Computed values

Q: What does r²SCAN+rVV10 shifted to the HSE06 gap give for Br1 I2 In1 Sr1 [Cmcm]?
A: The static refractive index n(0) is 2.10, the optical permittivity ε_opt is 4.39, the refractive index at a wavelength of 589 nm is 2.19, the static electronic birefringence is 0.026, the Δn at 589 nm is 0.039 and the Abbe no. is 15.

Q: What does r²SCAN+rVV10 shifted to the HSE06 gap give for C18H16ClN2OP [P-1]?
A: The static refractive index n(0) is 1.79, the optical permittivity ε_opt is 3.19, the refractive index at a wavelength of 589 nm is 1.84, the static electronic birefringence is 0.302, the Δn at 589 nm is 0.343 and the Abbe no. is 20.